Simulation summary

When tetragonal Ni2AuIn [P4/mmm, #123] is calculated with HSE12s, the compression modulus is 155 GPa. When trigonal TaSi2C3 [P3m1, #156] is calculated with PET-OMAD-S (machine-learned potential), the compression modulus is 205 GPa. When hexagonal NbRuSi [P-6m2, #187] is calculated with DFT (PBEsol), the compression modulus is 240 GPa. When tetragonal Fe3Si4 [I4/mmm, #139] is calculated with DFT (PBEsol), the compression modulus is 222 GPa. We ran PET-OMat-S (machine-learned potential) on rhombohedral HgHfCl6 [R-3, #148] and found that its compression modulus is 16 GPa. We ran HISS on tetragonal Cs4Ca2MgZnAs4 [I-42m, #121] and found that its compression modulus is 22 GPa. We ran SevenNet-l3i5 (machine-learned potential) on trigonal CaAl2SiGeO8 [P3, #143] and found that its compression modulus is 88 GPa. We ran DFT (PBEsol) on tetragonal K2TeBr4 [I4/mmm, #139] and found that its compression modulus is 11 GPa. When VHgBr4 [C2/m] is calculated with HSE06+D3(BJ) (remark: not the ground state), the compression modulus is 26 GPa. When orthorhombic Sc2SiAl [Pmma, #51] is calculated with DFT (PBEsol), the compression modulus is 87 GPa. We ran PET-OMAD-S (machine-learned potential) on GaAl2PSb2 [P3m1] and found that its compression modulus is 56 GPa. We ran PET-MAD-S 1.6 (machine-learned potential) on tetragonal TaTi5C3N3 [P4mm, #99] and found that its compression modulus is 260 GPa.